Crystal & Symmetry & System & Theory & Remark & Result \\
\hline
BaMg₃ & P6₃/mmc & - & DFT (PBEsol) & doubtful: the cell is unstable against strain in DFT & elastic constant C11 -18.64 GPa; elastic constant C12 58.74 GPa; elastic constant C13 15.84 GPa; elastic constant C33 47.01 GPa; elastic constant C44 6.46 GPa \\
SrPtGa₂Si & I4mm & in the SrPtAl₂Si lattice & r2SCAN meta-GGA & - & resistivity times mean free path, ρλ (along c) 15.00 10⁻¹⁶ Ω m² \\
Hf₂Se₃Te & Cm & at 4 GPa & r2SCAN+D3(BJ) & - & lattice constant a 13.72 Å; lattice constant b 3.727 Å; lattice constant c 6.454 Å; density 8.222 g/cm³; mean distance to the nearest neighbour 2.669 Å; shortest distance from Se to its first shell of neighbours 2.624 Å \\
Be₄Te₃O & P4̄3m & - & DFT (PBEsol) & - & transverse speed of sound in a polycrystal 2.977 km/s; elastic Debye temperature 380.3 K \\
MgInGa₄O₈ & F4̄3m & - & WC & - & volume 11.4 Å³/atom \\
Ta₅Pd₂ & I4/mmm & - & r2SCAN meta-GGA & - & density of states within about 0.2 eV of the Fermi level 0.796 states/eV per atom \\
Rh₃ZnGa₂ & P4/mmm & - & r2SCAN meta-GGA & - & lattice constant a 2.994 Å; lattice constant c 8.971 Å; density 10.60 g/cm³; mean distance to the nearest neighbour 2.570 Å; mean distance from Zn to its 8 nearest neighbours 2.616 Å \\
LiHfRhPb & F4̄3m & - & BLYP & - & elastic constant C44 52.50 GPa; Poisson's ratio (Hill average) 0.334; longitudinal speed of sound in a polycrystal 3.691 km/s; transverse speed of sound in a polycrystal 1.841 km/s; elastic Debye temperature 233.4 K \\